DFT results

Mo (bcc) sigma-5 (210)[001] symmetric tilt boundary containing Sb, in the boundary plane on an Mo site, 1 solute per 0.89 nm²
functional: r²SCAN
remark: this method missed its lab check
segregation energy from substitutional solution in bulk molybdenum (negative when the solute is bound): -0.68 eV